Calculated properties

crystal, space group, functional, result
Ca2YVO6, P2_1/c, r²SCAN, shear modulus 79.1 GPa; Young's modulus 203 GPa; Poisson ratio 0.28; density 4.28 g/cm³; hydrostatic bulk modulus 157 GPa; universal anisotropy index 0.33
CuTiF6, P-1, r²SCAN+U, nearest neighbours (Ti–F) 1.84 Å; nearest neighbours (Cu–F) 1.93 Å
CsRb2KSb2O5, Cm, r²SCAN+SOC, valence spin splitting 0.00 meV; conduction spin splitting 0.00 meV
Ta6W5Ga, Immm, r²SCAN, bulk modulus 243 GPa